Q: What does PBE+SOC give for rock-salt LiCl (Fm-3m)?
A: The mean electron effective mass is 0.47 m_e.

Q: What does r²SCAN give for Al<sub>2</sub>BP<sub>3</sub> (I-4m2, #119) (uniaxially strained by -0.5% along [100])?
A: The mean electron effective mass is 0.34 m_e.